First-principles data

| Compound | Space group | Theory | Result |
|---|---|---|---|
| HfTaC2 | No. 166 | PBEsol+DMFT at 600 K with a fixed double counting, paramagnetic | paramagnet's gap by DMFT 0.0 eV; mass enhancement by DMFT 1.03; electronic heat capacity coefficient γ by DMFT, per formula unit 2.8 mJ/(mol K²); instantaneous local moment by DMFT 1.611 μB; lasting local moment by DMFT 0.03 μB |
| Mn3Fe4 | No. 139 | PBEsol+DMFT at 600 K with a fixed double counting | magnetic ions' share of the states at the poorer edge of the gap by DMFT, taken as 0 if there is no gap or a wide band sets it 0.00 %; mean lasting moment of the Mn atoms by DMFT 3.08 μB |